DFT (PBEsol) predicts that Sc3GeS2 in Immm, no. 71 has a calculated band-gap energy of 0.0 eV.
r2SCAN+D4 predicts that Sc4GeTe4 in P-3m1, no. 164 has an enthalpy of formation of -1.3 eV per atom.
r2SCAN+U gives the sodium cobalt fluoride Na5Co3F12 in P-62m, no. 189 a bulk modulus K of 56 GPa.
HSE06 hybrid DFT predicts that InGeS3 in R-3, no. 148 has a calculated Eg (direct) of 2.71 eV.